Simulation summary

| Compound | Space group | System | Method | Remark | Result |
|---|---|---|---|---|---|
| CoSi2 (cobalt disilicide) | #225 | (221) surface, outer planes as cut: Co/Si2/Co/Si2 at depths of 0.0/0.4/0.9/1.3 Å | optB88-vdW//rev-vdW-DF2 | not checked against measurements | E_surf (at mid-range chemical potentials) 2.02 J/m² |
| self-standing TiO2(001) film of 6 cationic layers derived from the bulk brookite structure | - | indexed on a 9.2 × 5.4 × 5.1 Å cell, with 5 H2O taken up on each face per 50 Å² cell | r2SCAN+rVV10 | this method missed its lab check | E_surf (mean of both faces, relative to the crystal and free H2O at 0 K) -0.46 J/m²; binding energy per adsorbed H2O relative to the pristine film (negative for favorable binding) -1.164 eV |
| a free-standing (101) film of 8 cation layers cut from non-polar orthorhombic (Pbcn) HfO2 | - | indexed on a 4.9 × 5.7 × 5.2 Å cell, with 3 H2O taken up on each face per 41 Å² cell | LDA on r2SCAN+rVV10 geometries | the same calculation in r2SCAN+rVV10 missed its lab check | E_surf (mean of both faces, relative to the crystal and free H2O at 0 K) -0.41 J/m²; binding energy per adsorbed H2O relative to the pristine film (negative for favorable binding) -1.850 eV |
| a free-standing (111) film of 3 cation layers cut from polar orthorhombic (Pca21) Hf0.5Zr0.5O2 | - | polar axis c, Hf and Zr in alternate planes, with 4 H2O taken up on each face and 1 × (H⁺ taken off on the positive face and H⁺ added on the negative face) per 45 Å² cell | r2SCAN+rVV10 | not checked against measurements | E_surf (mean of both faces, relative to the crystal and free H2O at 0 K) -0.29 J/m²; energy with respect to the bulk monoclinic (P21/c) phase and isolated H2O at 0 K -100.0 meV per cation; energy of the parent bulk crystal relative to the bulk monoclinic (P21/c) phase 38.7 meV per cation; energy change per cell on H2O uptake, relative to the bare film (negative if favourable) -10.689 eV |
| NiAl (nickel monoaluminide) | #221 | (6 -1 1)-oriented surface, unreconstructed, vicinal to Al-ended (100), lowest-energy edge termination in PBEsol at midway chemical potentials, whose least coordinated atom is Al with 7 neighbours, with 1 fewer Al atom per period than the crystal and its terraces would have | r2SCAN+rVV10 on rescaled PBEsol geometries | not checked against measurements | E_surf (chemical potentials midway between the pure elements' limits) 2.44 J/m² |
| ZrAl3 (zirconium trialuminide) | #139 | (110) surface, outer planes as cut: Al4/Al2Zr2/Al4/Al2Zr2 at depths of 0.0/1.4/2.8/4.3 Å, axes: 4.0 × 4.0 × 17.3 Å | optB88-vdW//rev-vdW-DF2 | not checked against measurements | E_surf (at mid-range chemical potentials) 1.29 J/m² |
| a free-standing (100) film of 8 cation layers cut from tetragonal (P42/nmc) ZrO2 | - | indexed on a 3.6 × 3.6 × 5.2 Å cell, with 1 H2O taken up on each face per 37 Å² cell | LDA on r2SCAN+rVV10 geometries | the same calculation in r2SCAN+rVV10 missed its lab check; it may have no barrier to the lower form; only metastable | E_surf (mean of both faces, relative to the crystal and free H2O at 0 K) 0.76 J/m² |
| a free-standing (110) film of 10 cation layers cut from rock salt (Fm-3m) MgO | - | 2×2 cell, with 2 HCl taken up on each face per 50 Å² cell | r2SCAN+rVV10 | not checked against measurements | E_surf (mean of both faces, relative to the crystal and free HCl at 0 K) 0.66 J/m²; energy relative to the bulk rock salt (Fm-3m) phase and free HCl at 0 K 102.7 meV per cation; binding energy per adsorbed HCl relative to the pristine film (negative for favorable binding) -3.157 eV |
| free-standing wz-AlN(0001) (bulk space group P6_3mc, thickness of 7 cation layers) | - | 2×2 cell, with 3 × (OH⁻ added on the positive face and H⁺ added on the negative face) per 33 Å² cell | PBEsol on r2SCAN+rVV10 geometries | not checked against measurements | E_surf (mean of both faces, relative to the crystal and free H2O at 0 K) -0.10 J/m²; relative energy (bulk P63mc wurtzite plus free H2O at 0 K set to zero) -15.7 meV per cation; E(products) − E(reactants) per pair of charges put on the faces when the bare slab takes up H2O -5.219 eV |
| Mo (molybdenum) | #229 | (9 9 -2)-oriented surface, unreconstructed, vicinal to (110) | LDA on rescaled PBEsol geometries | not checked against measurements | E_surf 3.40 J/m² |
| VAl3 | I4/mmm | (103) surface, outer planes as cut: Al/Al/V/Al at depths of 0.0/0.6/1.1/1.7 Å, axes: 3.8 × 3.8 × 8.3 Å | RPBE//rev-vdW-DF2 | not checked against measurements | E_surf (at mid-range chemical potentials) 1.80 J/m² |
| WSi2 (tungsten silicide) | - | (310) surface, C11b structure, unreconstructed, vicinal to (110) | RPBE on rescaled PBEsol geometries | not checked against measurements | E_surf 2.34 J/m² |
| NbAl3 (niobium trialuminide) | #139 | (103) surface, outer planes as cut: Al/Al/Al/Nb at depths of 0.0/0.6/1.2/1.7 Å, axes: 3.8 × 3.8 × 8.6 Å | rev-vdW-DF2 | not checked against measurements | E_surf (at mid-range chemical potentials) 1.83 J/m²; E_surf (Al-poor limit) 2.05 J/m²; E_surf (Al-rich limit) 1.62 J/m² |
| isolated slab of 6 cation layers cut parallel to the (100) plane of β-Ga2O3 (space group C2/m) | - | indexed on a 12.2 × 3.0 × 5.8 Å cell, 2×1 cell, bare | one-shot HSE06 on r2SCAN+rVV10 orbitals and geometries | not checked against measurements | E_surf (mean of both faces) 0.54 J/m²; energy relative to the bulk β (C2/m) phase 99.3 meV per cation |
| NbSi2 (niobium disilicide) | #181 | (10-12) surface, outer planes as cut: Si/NbSi/Nb/NbSi at depths of 0.0/0.4/0.8/1.3 Å | optB88-vdW//rev-vdW-DF2 | not checked against measurements | E_surf (at mid-range chemical potentials) 2.50 J/m² |
| HfSi (hafnium monosilicide) | #62 | (100) surface, outer planes as cut: Hf/Hf/Si/Si at depths of 0.0/1.0/1.9/2.5 Å, axes: 6.9 × 3.8 × 5.2 Å | RPBE//rev-vdW-DF2 | not checked against measurements | E_surf (at mid-range chemical potentials) 2.84 J/m² |